Calculated properties

transition-state theory on rev-vdW-DF2//r²SCAN+rVV10 predicts that the reaction O-AlH2(NMe3)* + NH3 → O-AlH(NH2)(NMe3)* + H2 (co-reactant's ligand exchange; following O-H* + AlH3(NMe3) → O-AlH2(NMe3)* + H2; the grafted Al is bonded to one O of the surface) on α-cristobalite SiO2(101) with 4.9 single silanols per nm² (1.63 nm² cell) (remark: r2SCAN+rVV10 missed its lab check on barriers; a barrierless path may exist) has a log10 of the rate constant of crossing the barrier in s⁻¹ (from the adsorbed state, 300 °C) of 8.3 and a log10 of the rate constant of crossing the barrier in s⁻¹ (from the adsorbed state, 400 °C) of 8.9.
PBEsol ΔSCF on r²SCAN geometries predicts that interstitial Ir in 4H-SiC [P63mc] (4H polytype, charge +3, atom: C with 4 Si at 1.92 to 2.02 Å and 1 Ir at 2.21 Å, 2.2 Å from the defect) (remark: such values missed their lab check) has a core-level C 1s binding-energy shift (relative to the same site in the perfect crystal) of 2.13 eV and a core-level C 1s binding-energy shift (relative to the mean over C's sites in the perfect crystal) of 2.15 eV.
RPBE//rev-vdW-DF2 predicts that the reaction MoH2Cp2* → MoH2(cyclo[CCHCHCHCH])(Cp)* + H* on Si-terminated tetragonal MoSi2(112) precovered with 3.6 N(CH3)2 per nm² (1.65 nm² cell) (remark: the reactant is unbound in this method, so this means little) has an activation barrier from the adsorbed reactant of 1.82 eV.
PBE0-D3(BJ)//ωB97X-D3(BJ) gives the gas-phase DEA pathway of Fe(CO)4(PF3) with Fe(CO)4⁻ as the ionic fragment and PF3 as the neutral fragment (remark: not checked against measurements; the double hybrid and the other functionals disagree) a thermochemical threshold energy at 0 K of -0.64 eV.
DFT-HSE06 gives F on O's site next to Y on Al's site in α-Al2O3 [R-3c] (charge 0, spin 1/2, about C1 symmetry, nucleus: O with 4 Al at 1.85 to 1.96 Å, 3.53 Å from the atom with the most spin) (remark: this charge is never the stable one) an isotropic ¹⁷O hyperfine coupling a of -65.2 MHz, an axial ¹⁷O hyperfine coupling b (A∥ = a + 2b) of -4.29 MHz, a quadrupole coupling eQVzz/h of ¹⁷O of 1.83 MHz, a field-gradient asymmetry η of 0.65, a net spin on the atom (in its Voronoi cell) of 0.043 electrons and a net s spin on the atom (in its PAW sphere) of 0.007 electrons.
LAK on r²SCAN geometries predicts that an O atom (neighbours Ga at 1.79 Å (which has 3 O), Ga at 1.87 Å (4 O), Zn at 2.01 Å (4 O); 3.62 Å from the defect) at an O vacancy (charge +2; the missing O was bonded to 1 In, 1 Ga and 1 Zn; nearest metals In at 2.1 Å, Zn at 2.3 Å, Ga at 2.6 Å, Ga at 3.7 Å and Ga at 3.9 Å) in amorphous In-Ga-Zn-O (In:Ga:Zn = 1:2:1) (remark: such values missed their lab check; a learned potential made the glass) has a quadrupole coupling C_Q of ¹⁷O of 5.13 MHz and a field-gradient asymmetry η of 0.83.
DFT-PBEsol predicts that the close-packed steps (A and B in turn) on the (0001) surface of Ti [P63/mmc] (unreconstructed, one layer high) (remark: the same calculation in r2SCAN+rVV10 missed its lab check) has a step formation energy per length (extrapolated to an isolated step from terraces 5.0 to 13.8 Å wide) of 78.5 meV/Å.
HSE06//r²SCAN+rVV10 gives hydroxylated monoclinic ZrO2 (-111) slab, 4.5 bridging OH per nm² (1.33 nm² cell) a highest occupied level of the slab (relative to vacuum) of -7.20 eV and a lowest unoccupied level of the slab (relative to vacuum) of -1.72 eV.
RPBE on rescaled r²SCAN geometries predicts that one Cl atom captured by the N monovacancy in NbN [No. 187] (Cl next to 6 Nb and 8 N) (remark: not checked against measurements; the small cell strains the interstitial, raising its energy) has a binding energy of interstitial Cl to the vacancy (positive if they attract, without zero-point energy) of 7.55 eV and a binding energy of interstitial Cl to the vacancy (positive if they attract, with zero-point energy from r2SCAN) of 7.55 eV.
LAK ΔSCF on r²SCAN geometries gives amorphous In-Ga-Zn-O (In:Ga:Zn = 1:3:2) (defect-free) (remark: such values missed their lab check; a learned potential made the glass) a change in the mean binding-energy difference O 1s less Ga 2p (relative to crystalline β-Ga2O3, mean over 8 quenched samples) of -0.15 eV, a change in the mean binding-energy difference O 1s less Ga 2p (relative to crystalline β-Ga2O3, lowest of 8 quenched samples) of -0.27 eV, a change in the mean binding-energy difference O 1s less Ga 2p (relative to crystalline β-Ga2O3, highest of 8 quenched samples) of -0.06 eV, a scatter (1σ) of the change in the mean binding-energy difference O 1s less Ga 2p (over 8 quenched samples) of 0.07 eV, a change in the mean binding-energy difference O 1s less In 3d (relative to crystalline In2O3, mean over 8 quenched samples) of 0.27 eV and a change in the mean binding-energy difference O 1s less In 3d (relative to crystalline In2O3, lowest of 8 quenched samples) of 0.04 eV.
r²SCAN on HSE06 geometries gives a nitrogen interstitial paired with a boron dopant on an aluminum site (N_i–B_Al) in w-AlN (charge +1, spin 1, about Cs symmetry, nucleus: N with 1 B at 1.61 Å and 3 Al at 1.90 to 1.96 Å, 2.45 Å from the atom with the most spin, mean of 2 alike) (remark: the ground state is unsure; in a test radical the isotropic part was over 25% off the all-electron value) an isotropic ¹⁴N hyperfine coupling a of 5.47 MHz and an axial ¹⁴N hyperfine coupling b (A∥ = a + 2b) of 1.36 MHz.
RPBE ΔSCF on r²SCAN+rVV10 geometries predicts that a C atom (bonded to H and 2 C, and to Ni of the surface) of intact adsorbed CoCp2 on pristine NiSi(010) in the Pnma setting with b as the smallest lattice parameter (coverage 0.89 per nm²) (remark: its lab check passed, but had no case like this; the thin slab distorts; the surface is metastable, as it has a lower form; partly dissociated, with a bond stretched by over 18%; a bond of the surface opens) has a core-level C 1s binding energy (from the Fermi level, calibrated to one measured line) of 284.14 eV.
DFT-r2SCAN gives a Ga atom (bonded to 5 O; 3.85 Å from the defect) at interstitial H (charge -1; as H on metal; nearest metals Ga at 1.5 Å, Ga at 3.0 Å, Ga at 3.0 Å, Ga at 3.2 Å and Ga at 3.3 Å) in amorphous In-Ga oxide (In:Ga = 1:5) (remark: such values missed their lab check; a learned potential made the glass; usually not the lowest form at this charge) a quadrupole coupling C_Q of ⁷¹Ga of -16.3 MHz and a field-gradient asymmetry η of 0.75.
PBE0-D3(BJ)//ωB97X-D3(BJ) predicts that the gas-phase dissociation SnMe3(NiPr2) → SnMe3 + NiPr2 (remark: not checked against measurements) has a bond dissociation energy at 0 K of 2.52 eV.
rev-vdW-DF2 predicts that CH2CHCH at Ni-terminated Ni2Si(100) (δ phase, b < a < c axis convention) precovered by 8.6 SiCl per nm² (1.05 nm² cell) (remark: the surface itself rearranges; the layer rearranges into a higher form than its reference, and a lower one may exist; the layer has a lower arrangement that the search missed) has a shortest bond from adsorbate C to surface Si of 1.89 Å, a shortest bond from adsorbate C to surface Ni of 1.99 Å, a longest C-H bond length within the adsorbate of 1.10 Å and a longest C-C bond length within the adsorbate of 1.48 Å.
PBEsol ΔSCF on r²SCAN+rVV10 geometries gives a C atom (bonded to 3 H and N) of intact adsorbed MeNH2 on Ru(0001) slab with an ordered (2×2) overlayer of O adatoms in threefold hcp positions (¼ monolayer) (coverage 0.99 per nm²) (remark: its lab check passed, but had no case like this) a core-level C 1s binding energy (from the Fermi level, calibrated to one measured line) of 285.55 eV.